{"compound": "Sc2InS", "system": "(11-20) film, about 9 Å thick (on the ordered crystal's own axes), with Te for the outermost S", "method": "DFT-LDA", "vacuum work function [eV]": 3.38}
{"compound": "ZrTaCoSi2", "space_group": "I-4m2, tetragonal", "system": "(100) surface, 7.5 Å slab", "method": "HSE12s", "remark": "doubtful", "vacuum work function [eV]": 4.29}
{"compound": "CrRh2", "space_group": "Cmcm", "system": "(010) surface, 13.7 Å film", "method": "DFT (PBEsol)", "vacuum work function [eV]": 5.11}
{"compound": "ScTa2Ru", "space_group": "Immm, orthorhombic", "system": "(100) surface, 9.5 Å slab", "method": "DFT-LDA", "vacuum work function [eV]": 3.80}
{"compound": "ordered PtS0.5Se1.5", "system": "In-on-Pt substitution (In_Pt) (next to 6 Se) in a sheet, 1 in every 12 substituted", "method": "HSE06 hybrid DFT", "remark": "doubtful", "vacuum work function [eV]": 6.34}
{"compound": "Y3BiTe2", "space_group": "C2/m, monoclinic", "system": "(100) surface, 12.3 Å slab", "method": "DFT (PBEsol)", "vacuum work function [eV]": 3.41}
{"compound": "CaMnNiP2", "space_group": "I-4m2, tetragonal", "system": "(100) surface, 5.7 Å slab", "method": "HSE06 hybrid DFT", "remark": "doubtful", "vacuum work function [eV]": 4.02}
{"compound": "Rh2InSn", "system": "(100) slab, ~9 Å thick ({110} of the parent cubic lattice)", "method": "vdW-DF2", "vacuum work function [eV]": 4.47}
{"compound": "Ti3TaGa2C2", "space_group": "P3m1", "system": "(11-20) surface, 6.1 Å film", "method": "DFT (PBEsol)", "vacuum work function [eV]": 3.39}
{"compound": "NbW2S5Te", "space_group": "Cm, monoclinic", "system": "ultrathin sheet, N = 2 layers", "method": "r2SCAN meta-GGA", "remark": "doubtful", "vacuum work function [eV]": 5.35}
{"compound": "In5Sn6", "space_group": "C2/m, monoclinic", "system": "(100) surface, 9.1 Å slab", "method": "HSE06 hybrid DFT", "vacuum work function [eV]": 4.15}
{"compound": "Y3CuZn2", "space_group": "P4/mmm, tetragonal", "system": "(110) surface, 9.8 Å slab", "method": "r²SCAN+SOC", "vacuum work function [eV]": 3.44}
{"compound": "Ni3GaTe2", "space_group": "P63/mmc, hexagonal", "system": "ultrathin sheet, 1 ML", "method": "r²SCAN+D3(BJ)", "vacuum work function [eV]": 4.33}
{"compound": "ordered InP0.5Sb0.5", "space_group": "Amm2, orthorhombic", "system": "(110) surface, 9.1 Å slab", "method": "HSE06 hybrid DFT", "vacuum work function [eV]": 4.52}
{"compound": "YNi2Zn4", "system": "(100) film, about 10 Å thick (on the ordered crystal's own axes)", "method": "mBEEF", "vacuum work function [eV]": 4.13}
{"compound": "AuCuSi", "space_group": "F-43m, cubic", "system": "(110) surface, 8.1 Å slab", "method": "DFT (PBEsol)", "remark": "doubtful", "vacuum work function [eV]": 4.70}
{"compound": "ScHfP2", "space_group": "I41/amd, tetragonal", "system": "(110) surface, 9.2 Å slab", "method": "r²SCAN+SOC", "vacuum work function [eV]": 3.79}
{"compound": "CaSc2Pd2", "space_group": "P4/mbm, tetragonal", "system": "(100) surface, 7.8 Å slab", "method": "HSE06 hybrid DFT", "vacuum work function [eV]": 3.49}
{"compound": "Au5Cu", "space_group": "Amm2, orthorhombic", "system": "(010) surface, 5.7 Å slab", "method": "HSE06 hybrid DFT", "remark": "doubtful", "vacuum work function [eV]": 5.13}
{"compound": "Ni2ZrGe2", "space_group": "P4/nmm, tetragonal", "system": "(100) surface, 5.7 Å slab", "method": "DFT-LDA", "vacuum work function [eV]": 4.54}
{"compound": "ScPtNiGa", "space_group": "P63mc, hexagonal", "system": "(10-10) surface, 14.4 Å slab", "method": "HSE06 hybrid DFT", "vacuum work function [eV]": 3.89}
{"compound": "NbTi2SiC4", "space_group": "P3m1, trigonal", "system": "(11-20) surface, 8.1 Å slab", "method": "DFT (PBEsol)", "vacuum work function [eV]": 3.58}
{"compound": "MgAgF4", "space_group": "P21/c, monoclinic", "system": "(001) surface, 13.5 Å slab", "method": "r²SCAN+SOC", "vacuum work function [eV]": 7.16}
{"compound": "Ti3Ru", "space_group": "Fm-3m, cubic", "system": "(110) surface, 6.6 Å slab", "method": "DFT (PBEsol)", "vacuum work function [eV]": 4.31}
{"compound": "Sr4RhAg2", "space_group": "C2/m, monoclinic", "system": "(110) surface, 13.2 Å slab", "method": "HSE12", "vacuum work function [eV]": 2.61}
{"compound": "fluorite-type AuGa2", "system": "(111) surface, 10.5 Å slab", "method": "r²SCAN+rVV10", "vacuum work function [eV]": 4.44}
{"compound": "TiTa2WN4", "space_group": "P3m1, trigonal", "system": "(11-20) surface, 5.8 Å slab", "method": "DFT (PBEsol)", "vacuum work function [eV]": 4.36}
{"compound": "MgAu7Al2", "space_group": "I4/mmm", "system": "(110) surface, 8.5 Å film", "method": "HSEsol", "vacuum work function [eV]": 4.66}
{"compound": "SrCoGe2", "space_group": "R-3m, rhombohedral", "system": "(11-20) surface, 6.0 Å slab", "method": "r2SCAN meta-GGA", "remark": "doubtful: the cell isn't fully relaxed", "vacuum work function [eV]": 3.34}
{"compound": "Ta2WMn", "space_group": "Fm-3m, cubic", "system": "(110) surface, 4.4 Å slab", "method": "HISS", "vacuum work function [eV]": 4.62}
{"compound": "WMo", "space_group": "Fd-3m", "system": "(111) surface, 10.9 Å film", "method": "HSE06 hybrid DFT", "vacuum work function [eV]": 4.15}
{"compound": "NbNiTe5", "space_group": "Cmcm", "system": "sheet, 2 layers", "method": "r²SCAN+D3(BJ)", "vacuum work function [eV]": 4.86}